DFT results

W₂GaNaO₈ (space group P2/c, #13) by derived from AMSET without the carriers' screening of phonons (r2SCAN's bands fitted to HSE06's, with spin-orbit coupling), and from the phonons' Boltzmann equation (r2SCAN+U) -> peak figure of merit with electrons at 900 K for the lattice scaled from 300 K 0.054
ordered In₀.₈₇₅Al₀.₁₂₅P (space group F4̄3m, #216) by derived from AMSET without the carriers' screening of phonons (r2SCAN's bands fitted to HSE06's, with spin-orbit coupling), and from the phonons' Boltzmann equation (r2SCAN+rVV10) -> peak figure of merit with electrons at 900 K for the lattice scaled from 300 K 0.11